According to DFT (r2SCAN), Ti2NbSn [No. 63] has a density of states within about 0.2 eV of the Fermi level of 0.851 states/eV per atom.

According to DFT (PBEsol), Sc4Ag2LiAl [No. 166] has a calculated band gap of 0.00 eV.

At the r²SCAN+rVV10 level, PdCrTe4 [No. 10] shows a net moment of 0.46 μB/atom.

According to DFT (LDA), InGa3Al4N8 [P3m1] (at 3 GPa) has a calculated smallest direct gap of 1.495 eV.

According to PET-OMat-S (machine-learned potential), Ru5Al3 [Cmmm] (remark: not the ground state) has a bulk modulus of 216 GPa.

At the DFT (r2SCAN) level, Cu2ZnGeTe4 [No. 82] (remark: doubtful: the gap is so narrow that the bands may be crossed or inverted) shows a calculated band gap of 0.04 eV.

According to DFT (PBEsol), PbFCl-type BaFBr has a static permittivity of 9.0.

According to DFT (PBEsol), Ag2SnS2Te [No. 36] (+0.5% uniaxial strain along [100]) has a calculated band gap of 0.00 eV.

According to r²SCAN+SOC, Fr2CuBr5 [No. 123] has a density of states within about 0.2 eV of the Fermi level of 0.586 states/eV per atom.

According to DFT (PBEsol), Ta2W3Al2 [R-3m] has a volume of 16.0 Å³/atom.

According to DFT (r2SCAN), B2AsN [R3m] has a volume of 9.7 Å³/atom.

At the DFT (PBEsol) level, cubic K2SiF6 [No. 225] shows a static permittivity of 5.7.

According to r²SCAN+rVV10, Ni2CuAl4 [No. 160] has a density of states within about 0.2 eV of the Fermi level of 0.423 states/eV per atom.

According to DFT (r2SCAN), Rh3PtCu4 [No. 10] (at 12 GPa) has a longest distance from Cu to its first shell of neighbours of 2.659 Å and a change in volume of -4.848 %.

According to LAK, Ti3Rh2Cu2Al [No. 25] has a calculated band gap of 0.00 eV.

At the DFT (PBEsol) level, RbNaAg2Se2 [No. 12] shows a mean electronic relative permittivity of 4.555 and a long-wavelength refractive index (mean over directions) of 2.134.